Simulation summary

[DFT (PBEsol)] YSc2ZrSb2 [I4mm], (1 0 0) surface, 8.3 Å film: surface energy γ = 1.3 J/m2